Simulation summary

When the (Mg_B + C_B) complex in hexagonal BN (at the measured lattice, charge +1, spin 1/2, about C1 symmetry, nucleus: B with 3 N at 1.43 to 1.46 Å, 1.43 Å from the atom with the most spin) is calculated with HSE (remark: in a test radical the isotropic part was over 25% off the all-electron value), the isotropic component of the boron-11 hyperfine interaction is -8.87 MHz and the ¹¹B anisotropic hyperfine constant b (A∥ = a + 2b) is 5.24 MHz.